Q: What does LDA give for Al$_{2}$InMn [#139]?
A: The MAE per unit volume (positive for easy-axis anisotropy) is 0.970 MJ/m³, the orbital part of the moment on the most strongly magnetic element is 0.038 Bohr magnetons, the Voigt-Reuss-Hill Poisson ratio ν$_{VRH}$ is 0.319, the polycrystalline longitudinal sound velocity is 5.313 km s⁻¹, the S-wave velocity of the polycrystalline material is 2.740 km s⁻¹ and the elastic Debye temperature θ$_{D}$ is 370.0 K.

Q: What does GW (G0W0 from r2SCAN) give for MoBiN$_{3}$ [#40]?
A: The calculated energy band gap is 1.19 eV.

Q: What does HSE06+D3 give for Sb$_{2}$Sc$_{2}$Se$_{3}$Te$_{3}$ [#160] (under biaxial strain of -0.5% in the (0001) plane)?
A: The a-axis lattice constant is 4.019 Å, the c-axis lattice parameter is 58.84 Å, the calculated density is 5.768 g/cc, the mean nearest-neighbour (NN) spacing is 2.821 Å, the minimum distance from Se to its nearest neighbors is 2.667 Å and the largest Se–ligand distance in the first coordination shell is 3.085 Å.

Task: estimate the HISS result for GaPd$_{6}$Zr [#38].
Answer: calculated energy band gap 0.00 eV